interstitial H near the interface of amorphous HfO2 on amorphous InGa3Zn2O8, 0.2 Å into the amorphous InGa3Zn2O8 from interface 1, bonded to 1 O at charge +1, bonded to 1 Hf + 1 Zn at charge -1; HISS (remark: one site in one model; the same calculation in HSE06 missed its lab check); effective correlation energy U (charge 0) -3.83 eV
molecular O₂ at an interstitial site in a-Ga₂O₃, mean over sites next to voids; HSE06 (relaxed in HSE06) (remark: a learned potential made the glass; not checked against measurements, and a related check on crystals missed); effective correlation energy U -0.25 eV
C interstitial at SiO₂/4H-SiC interfaces on the two polar faces, 0.6 Å into the amorphous SiO2 from interface 2, the C face, (000-1), of 4H-SiC against SiO2, bonded to 1 C + 2 O at charge +2, bonded to 1 C + 1 H + 1 O + 1 Si at charge -2; TASK (remark: one site in one model; includes a wider rearrangement of the stack; the defect moves or rebonds away from this site; the same calculation in HSE06 missed its lab check); effective correlation energy U (charge -1) 0.05 eV
N_O defect in melt-quenched amorphous InGaZnO₄ (quench rate: 3 K/ps), original O-site coordination: 1 Ga + 3 Zn at 1.85, 2.03, 2.07 and 2.09 Å, respectively; HSE06 (remark: a learned potential made the glass; not checked against measurements, and a related check on crystals missed; a single hole may be bound too weakly; one site in one model; includes a lasting rearrangement of the glass); effective correlation energy U -0.45 eV
H interstitial near the amorphous HfO₂/amorphous In₃GaZn₂O₈ interface, distance to interface 2 = 0.1 Å, in a-HfO₂, CN(O) = 1 at q = +1, CN(Hf) = 1 and CN(In) = 1 at q = -1; r²SCAN (remark: one site in one model; its depth differs with its charge; the same calculation in HSE06 missed its lab check); effective correlation energy U (charge 0) -3.80 eV
V_O defect in the interface region of a-SiO₂ on a-InGaZnO₄, interface model 2, interface 1, depth 5.7 Å into a-SiO₂, 2 silicon neighbors; HSE06 (remark: one site in one model; this method missed its lab check); effective correlation energy U (charge +1) -2.56 eV
N-for-O substitution in amorphous Ga-Zn oxide with 5 Ga to every 1 Zn, in place of an O atom that had two Ga neighbors at 1.80 and 1.83 Å and one Zn neighbor at 2.03 Å; r²SCAN (remark: a learned potential made the glass; not checked against measurements, and a related check on crystals missed; a single hole may be bound too weakly; one site in one model); effective correlation energy U 0.11 eV
N on O's site in amorphous In-Zn oxide (In:Zn = 1:2), at an O site originally bonded to In at 2.11 Å, In at 2.13 Å, In at 2.26 Å, In at 2.32 Å; HSE06 (remark: a learned potential made the glass; not checked against measurements, and a related check on crystals missed; a single hole may be bound too weakly; one site in one model; includes a lasting rearrangement of the glass); effective correlation energy U -1.25 eV
interstitial H near the interface of amorphous HfO2 on amorphous InGaZn4O7, 6.4 Å into the amorphous InGaZn4O7 from interface 2, bonded to 1 O at charge +1, bonded to 1 Ga at charge -1; TASK (remark: one site in one model; the same calculation in HSE06 missed its lab check); effective correlation energy U (charge 0) -4.22 eV
interstitial H near the interfaces of Hf₀.₅Zr₀.₅O₂ on an interfacial SiO₂ layer on Si(001), 0.3 Å into the amorphous SiO2 from interface 4, the lower (001) face of Si against SiO2, bonded to 1 O at charge +1, bonded to 1 Si at charge -1; TASK (remark: one site in one model; its depth differs with its charge; the same calculation in HSE06 missed its lab check); effective correlation energy U (charge 0) -1.09 eV
an O vacancy near the interface of amorphous Al2O3 on amorphous InGaZn4O7, 6.4 Å into the amorphous InGaZn4O7 from interface 1, at a site bonded to 1 Ga + 1 In + 2 Zn; HSE06 (remark: one site in one model; not converged with the cell's size; a lower structure may be missing; this method missed its lab check); effective correlation energy U (charge +1) -0.62 eV
N-for-O substitution in amorphous Ga-Zn oxide with 1 Ga to every 2 Zn, O site, d(O–Zn) = 1.90, 1.92, 1.95, 2.04 Å in the pristine structure; HSE06 (relaxed in HSE06) (remark: a learned potential made the glass; not checked against measurements, and a related check on crystals missed; one site in one model); effective correlation energy U 0.37 eV
N vacancy close to the Si₃N₄/Al₀.₂₅Ga₀.₇₅N interface for the two polar orientations of Al₀.₂₅Ga₀.₇₅N, in Al₀.₂₅Ga₀.₇₅N, 0.8 Å from interface 2 (Al₀.₂₅Ga₀.₇₅N (0001̄), N face, against Si₃N₄), 3 Ga + 1 Si neighbours; HISS (remark: one site in one model; not converged with the cell's size; the same calculation in HSE06 missed its lab check); effective correlation energy U (charge -2) 0.32 eV
interstitial O in amorphous In-Ga oxide (In:Ga = 1:1), at a site where it rests at charge 0 as a peroxide ion, with O bonded to Ga at 1.95 Å, and O bonded to Ga at 1.92 Å, Ga at 1.96 Å; HISS (remark: a learned potential made the glass; not checked against measurements, and a related check on crystals missed; a single hole may be bound too weakly; one site in one model); effective correlation energy U -0.14 eV
one N atom replacing one O atom in amorphous In-Ga-Zn oxide (In:Ga:Zn atomic ratio 1:1:2), O site with bonds of 1.92 Å to Ga, 1.94 and 2.03 Å to Zn and 2.20 Å to In before substitution; r²SCAN (remark: a learned potential made the glass; not checked against measurements, and a related check on crystals missed; a single hole may be bound too weakly; one site in one model); effective correlation energy U 0.27 eV
a Ga vacancy near the interface of Al2O3 on GaN(0001), 3.4 Å into the GaN from interface 1, the Ga face, (0001), of GaN against Al2O3, at a site bonded to 4 N; HSE06 (remark: one site in one model; not converged with the cell's size; this method missed its lab check); effective correlation energy U (charge -2) -0.21 eV
O₂ molecule at an interstitial site in amorphous InGaZnO with an In:Ga:Zn ratio of 3:1:2, at a site beside a void where it rests at charge 0 as a triplet O2 molecule, with O bonded to In at 2.64 Å, and O bonded to In at 2.53 Å, In at 2.59 Å; HISS (remark: a learned potential made the glass; not checked against measurements, and a related check on crystals missed; one site in one model); effective correlation energy U 0.53 eV
one N atom replacing one O atom in amorphous In-Ga-Zn oxide (In:Ga:Zn atomic ratio 1:1:4), in place of an O atom that had two Ga neighbors at 1.85 and 1.85 Å and one Zn neighbor at 1.92 Å; HISS (remark: a learned potential made the glass; not checked against measurements, and a related check on crystals missed; a single hole may be bound too weakly; one site in one model); effective correlation energy U 0.53 eV
Si₂N₂O/Si(001) interface with a nearby nitrogen vacancy, interface 2, depth 2.6 Å into a-Si₂N₂O, 3 silicon neighbors; HSE06 (remark: one site in one model; the defect moves or rebonds away from this site; a lower state of another sort isn't counted; this method missed its lab check); effective correlation energy U (charge 0) 0.50 eV
SiO2 on Si(110), Si dangling bond (backed by three Si, a centre of the Pb family) near the interface, 0.9 Å into the Si from interface 2; HSE06 (remark: one site in one model; this method failed its lab check); effective correlation energy U (charge 0) 0.98 eV
O vacancy near the interface of orthorhombic Hf₀.₅Zr₀.₅O₂(100) on amorphous SiO₂, site with 1 Hf and 1 Si neighbors in amorphous SiO₂, 0.6 Å away from interface 1; r²SCAN (remark: one site in one model; includes a wider rearrangement of the stack; not converged with the cell's size; the same calculation in HSE06 missed its lab check); effective correlation energy U (charge +1) -2.55 eV
O₂ molecule at an interstitial site in amorphous InGaZnO with an In:Ga:Zn ratio of 1:4:1, at a site beside a void where it rests at charge 0 as a triplet O2 molecule, with O bonded to Zn at 2.37 Å, and O bonded to Zn at 2.50 Å; HSE06 (relaxed in HSE06) (remark: a learned potential made the glass; not checked against measurements, and a related check on crystals missed; one site in one model); effective correlation energy U 0.71 eV
interstitial O in amorphous Ga-Zn-O with an Ga/Zn atomic ratio of 1/1, at a site where it rests at charge 0 as a peroxide ion, with O bonded to Ga at 1.98 Å, Zn at 2.15 Å, and O bonded to Ga at 1.92 Å, Zn at 1.98 Å, Zn at 2.15 Å; DD-PBE0 (remark: a learned potential made the glass; not checked against measurements, and a related check on crystals missed; a single hole may be bound too weakly; one site in one model); effective correlation energy U -1.20 eV
a C dangling bond (backed by three Si) near the interface of Al2O3 on 4H-SiC(0001), 1.0 Å into the 4H-SiC from interface 2, the C face, (000-1), of 4H-SiC against Al2O3; HSE06 (remark: one site in one model; this method failed its lab check); effective correlation energy U (charge 0) 1.59 eV